[transition-state theory with Eckart tunneling on PBE0-D3(BJ)//ωB97X-D3(BJ)] homogeneous gas-phase protolytic reaction between MoCl₅ and CH₃OH producing Mo(CH₃O)Cl₄ and HCl (remark: the same calculation in ωB97M-V missed its lab check on rates): common logarithm of the high-pressure limiting rate coefficient in cm³ molecule⁻¹ s⁻¹ at 100 °C = -14.7, common logarithm of the high-pressure limiting rate coefficient in cm³ molecule⁻¹ s⁻¹ at 200 °C = -14.6, common logarithm of the high-pressure limiting rate coefficient in cm³ molecule⁻¹ s⁻¹ at 300 °C = -14.5, common logarithm of the high-pressure limiting rate coefficient in cm³ molecule⁻¹ s⁻¹ at 400 °C = -14.4
[transition-state theory with Eckart tunneling on PBE0-D3(BJ)//ωB97X-D3(BJ)] homogeneous gas-phase protolytic reaction between HfCl₄ and H₂O₂ producing Hf(OOH)Cl₃ and HCl (remark: the same calculation in ωB97M-V missed its lab check on rates): common logarithm of the high-pressure limiting rate coefficient in cm³ molecule⁻¹ s⁻¹ at 100 °C = -14.3, common logarithm of the high-pressure limiting rate coefficient in cm³ molecule⁻¹ s⁻¹ at 200 °C = -14.3, common logarithm of the high-pressure limiting rate coefficient in cm³ molecule⁻¹ s⁻¹ at 300 °C = -14.2, common logarithm of the high-pressure limiting rate coefficient in cm³ molecule⁻¹ s⁻¹ at 400 °C = -14.1
[transition-state theory with Eckart tunneling on PBE0-D3(BJ)//ωB97X-D3(BJ)] gas-phase reaction SiCl(CH3)3 + Si(OSiH3)3 → Si(CH3)3 + SiCl(OSiH3)3, second reactant: a molecular model of an E′ centre, which is a threefold Si with an unpaired electron; surface modeled: silica (remark: not checked against measurements): common logarithm of the high-pressure limiting rate coefficient in cm³ molecule⁻¹ s⁻¹ at 100 °C = -24.0, common logarithm of the high-pressure limiting rate coefficient in cm³ molecule⁻¹ s⁻¹ at 200 °C = -22.3, common logarithm of the high-pressure limiting rate coefficient in cm³ molecule⁻¹ s⁻¹ at 300 °C = -21.2, common logarithm of the high-pressure limiting rate coefficient in cm³ molecule⁻¹ s⁻¹ at 400 °C = -20.4
[transition-state theory with Eckart tunneling on PBE0-D3(BJ)//ωB97X-D3(BJ)] gas-phase reaction Hf(N(CH3)2)4 + cyclo[NHSiH2NHSiH2] → Hf(cyclo[NSiH2NHSiH2])(N(CH3)2)3 + HN(CH3)2, second reactant: a molecular model of a silazane ring of two Si; surface modeled: silicon nitride (remark: not checked against measurements; a structure keeps a stray imaginary mode; overstated, as the saddle lies below the reactants): common logarithm of the high-pressure limiting rate coefficient in cm³ molecule⁻¹ s⁻¹ at 100 °C = -14.3, common logarithm of the high-pressure limiting rate coefficient in cm³ molecule⁻¹ s⁻¹ at 200 °C = -14.5, common logarithm of the high-pressure limiting rate coefficient in cm³ molecule⁻¹ s⁻¹ at 300 °C = -14.7, common logarithm of the high-pressure limiting rate coefficient in cm³ molecule⁻¹ s⁻¹ at 400 °C = -14.7
[transition-state theory with Eckart tunneling on PW6B95-D3(BJ)//ωB97X-D3(BJ)] Pt(CH₃)₂(CO)₂ + AlCl₃ → Pt(CH₃)Cl(CO)₂ + Al(CH₃)Cl₂ (gas-phase ligand exchange) (remark: not checked against measurements; overstated, as the saddle lies below the reactants): common logarithm of the high-pressure limiting rate coefficient in cm³ molecule⁻¹ s⁻¹ at 100 °C = -16.4, common logarithm of the high-pressure limiting rate coefficient in cm³ molecule⁻¹ s⁻¹ at 200 °C = -16.2, common logarithm of the high-pressure limiting rate coefficient in cm³ molecule⁻¹ s⁻¹ at 300 °C = -16.1, common logarithm of the high-pressure limiting rate coefficient in cm³ molecule⁻¹ s⁻¹ at 400 °C = -15.9
[transition-state theory with Eckart tunneling on PBE0-D3(BJ)//ωB97X-D3(BJ)] gas-phase reaction HN(CH3)2 + SiH(NH2)3 → H2 + Si(NH2)3(N(CH3)2), second reactant: a molecular model of a hydride on nitride; surface modeled: silicon nitride (remark: not checked against measurements): common logarithm of the high-pressure limiting rate coefficient in cm³ molecule⁻¹ s⁻¹ at 100 °C = -29.1, common logarithm of the high-pressure limiting rate coefficient in cm³ molecule⁻¹ s⁻¹ at 200 °C = -26.3, common logarithm of the high-pressure limiting rate coefficient in cm³ molecule⁻¹ s⁻¹ at 300 °C = -24.4, common logarithm of the high-pressure limiting rate coefficient in cm³ molecule⁻¹ s⁻¹ at 400 °C = -23.1
[transition-state theory with Eckart tunneling on ωB97M-V//ωB97X-D3(BJ)] gas-phase oxidative addition Rh(C2H4)2(acac) + SiH4 → RhH(C2H4)2(SiH3)(acac), acac: acetylacetonate (remark: this method missed its lab check on rates; may be far slower at low pressure): common logarithm of the high-pressure limiting rate coefficient in cm³ molecule⁻¹ s⁻¹ at 100 °C = -17.7, common logarithm of the high-pressure limiting rate coefficient in cm³ molecule⁻¹ s⁻¹ at 200 °C = -16.8, common logarithm of the high-pressure limiting rate coefficient in cm³ molecule⁻¹ s⁻¹ at 300 °C = -16.2, common logarithm of the high-pressure limiting rate coefficient in cm³ molecule⁻¹ s⁻¹ at 400 °C = -15.7
[transition-state theory with Eckart tunneling on ωB97M-V//ωB97X-D3(BJ)] the gas-phase protolysis TiF4 + CH3CH(CH3)OH → Ti(CH3CH(CH3)O)F3 + HF (remark: this method missed its lab check on rates): common logarithm of the high-pressure limiting rate coefficient in cm³ molecule⁻¹ s⁻¹ at 100 °C = -16.9, common logarithm of the high-pressure limiting rate coefficient in cm³ molecule⁻¹ s⁻¹ at 200 °C = -16.5, common logarithm of the high-pressure limiting rate coefficient in cm³ molecule⁻¹ s⁻¹ at 300 °C = -16.2, common logarithm of the high-pressure limiting rate coefficient in cm³ molecule⁻¹ s⁻¹ at 400 °C = -15.9
[transition-state theory with Eckart tunneling on PW6B95-D3(BJ)//ωB97X-D3(BJ)] gas-phase oxidative addition Ru(chd)(CO)2 + SiH2Cl2 → Ru(SiH2Cl)(chd)Cl(CO)2, chd: 1,3-cyclohexadiene (remark: the same calculation in ωB97M-V missed its lab check on rates; part of the path wasn't followed, so the barrier may be higher; overstated, as the saddle lies below the reactants; may be far slower at low pressure): common logarithm of the high-pressure limiting rate coefficient in cm³ molecule⁻¹ s⁻¹ at 100 °C = -14.3, common logarithm of the high-pressure limiting rate coefficient in cm³ molecule⁻¹ s⁻¹ at 200 °C = -14.7, common logarithm of the high-pressure limiting rate coefficient in cm³ molecule⁻¹ s⁻¹ at 300 °C = -14.9, common logarithm of the high-pressure limiting rate coefficient in cm³ molecule⁻¹ s⁻¹ at 400 °C = -15.1
[transition-state theory with Eckart tunneling on PW6B95-D3(BJ)//ωB97X-D3(BJ)] gas-phase abstraction Ir(EtCp)(chd) + OH → Ir(cyclo[C(CHCH3)CHCHCHCH])(chd) + H2O, chd: 1,3-cyclohexadiene (remark: not checked against measurements; overstated, as the saddle lies below the reactants): common logarithm of the high-pressure limiting rate coefficient in cm³ molecule⁻¹ s⁻¹ at 100 °C = -10.4, common logarithm of the high-pressure limiting rate coefficient in cm³ molecule⁻¹ s⁻¹ at 200 °C = -11.0, common logarithm of the high-pressure limiting rate coefficient in cm³ molecule⁻¹ s⁻¹ at 300 °C = -11.3, common logarithm of the high-pressure limiting rate coefficient in cm³ molecule⁻¹ s⁻¹ at 400 °C = -11.6
[transition-state theory with Eckart tunneling on ωB97M-V//ωB97X-D3(BJ)] gas-phase reaction Mo(CO)5 + Si(OH)(OSiH3)3 → MoH(OSi(OSiH3)3)(CO)5, second reactant: a molecular model of a lone silanol; surface modeled: silica (remark: not checked against measurements): common logarithm of the high-pressure limiting rate coefficient in cm³ molecule⁻¹ s⁻¹ at 100 °C = -25.0, common logarithm of the high-pressure limiting rate coefficient in cm³ molecule⁻¹ s⁻¹ at 200 °C = -23.3, common logarithm of the high-pressure limiting rate coefficient in cm³ molecule⁻¹ s⁻¹ at 300 °C = -22.1, common logarithm of the high-pressure limiting rate coefficient in cm³ molecule⁻¹ s⁻¹ at 400 °C = -21.3
[transition-state theory with Eckart tunneling on PW6B95-D3(BJ)//ωB97X-D3(BJ)] gas-phase protolysis NiCp2 + CH3OH → Ni(CH3O)Cp + CpH (remark: the same calculation in ωB97M-V missed its lab check on rates): common logarithm of the high-pressure limiting rate coefficient in cm³ molecule⁻¹ s⁻¹ at 100 °C = -28.1, common logarithm of the high-pressure limiting rate coefficient in cm³ molecule⁻¹ s⁻¹ at 200 °C = -25.0, common logarithm of the high-pressure limiting rate coefficient in cm³ molecule⁻¹ s⁻¹ at 300 °C = -23.0, common logarithm of the high-pressure limiting rate coefficient in cm³ molecule⁻¹ s⁻¹ at 400 °C = -21.5
[transition-state theory with Eckart tunneling on PBE0-D3(BJ)//ωB97X-D3(BJ)] gas-phase ligand exchange Ti(N(CH3)2)4 + BH3 → TiH(N(CH3)2)3 + BH2N(CH3)2 (remark: not checked against measurements; in ωB97M-V at 300 °C it's limited by collisions, so only an upper bound; overstated, as the saddle lies below the reactants): common logarithm of the high-pressure limiting rate coefficient in cm³ molecule⁻¹ s⁻¹ at 100 °C = -9.2, common logarithm of the high-pressure limiting rate coefficient in cm³ molecule⁻¹ s⁻¹ at 200 °C = -9.2, common logarithm of the high-pressure limiting rate coefficient in cm³ molecule⁻¹ s⁻¹ at 300 °C = -9.1, common logarithm of the high-pressure limiting rate coefficient in cm³ molecule⁻¹ s⁻¹ at 400 °C = -9.1
[transition-state theory with Eckart tunneling on r²SCAN-D4//ωB97X-D3(BJ)] gas-phase protolysis Ru(C2H5)Cp(CO)2 + N2H4 → Ru(NH2NH)(C2H5)(CO)2 + CpH (remark: the same calculation in ωB97M-V missed its lab check on rates; part of the path wasn't followed, so the barrier may be higher): common logarithm of the high-pressure limiting rate coefficient in cm³ molecule⁻¹ s⁻¹ at 100 °C = -25.3, common logarithm of the high-pressure limiting rate coefficient in cm³ molecule⁻¹ s⁻¹ at 200 °C = -23.0, common logarithm of the high-pressure limiting rate coefficient in cm³ molecule⁻¹ s⁻¹ at 300 °C = -21.6, common logarithm of the high-pressure limiting rate coefficient in cm³ molecule⁻¹ s⁻¹ at 400 °C = -20.6
[transition-state theory with Eckart tunneling on PW6B95-D3(BJ)//ωB97X-D3(BJ)] gas-phase formation of Ta(SiCl₃)Br₄ and HBr from TaBr₅ and SiHCl₃ by silylation (remark: not checked against measurements): common logarithm of the high-pressure limiting rate coefficient in cm³ molecule⁻¹ s⁻¹ at 100 °C = -32.9, common logarithm of the high-pressure limiting rate coefficient in cm³ molecule⁻¹ s⁻¹ at 200 °C = -29.3, common logarithm of the high-pressure limiting rate coefficient in cm³ molecule⁻¹ s⁻¹ at 300 °C = -26.9, common logarithm of the high-pressure limiting rate coefficient in cm³ molecule⁻¹ s⁻¹ at 400 °C = -25.2
[transition-state theory with Eckart tunneling on r²SCAN-D4//ωB97X-D3(BJ) (ωB97X-V for some structures)] the gas-phase reaction MoOF4 + B(OH)(OSiH3)2 → Mo(OB(OSiH3)2)(OH)F4, second reactant: a molecular model of boron's hydroxyl; surface modeled: silica (remark: not checked against measurements): common logarithm of the high-pressure limiting rate coefficient in cm³ molecule⁻¹ s⁻¹ at 100 °C = -27.2, common logarithm of the high-pressure limiting rate coefficient in cm³ molecule⁻¹ s⁻¹ at 200 °C = -24.8, common logarithm of the high-pressure limiting rate coefficient in cm³ molecule⁻¹ s⁻¹ at 300 °C = -23.2, common logarithm of the high-pressure limiting rate coefficient in cm³ molecule⁻¹ s⁻¹ at 400 °C = -22.0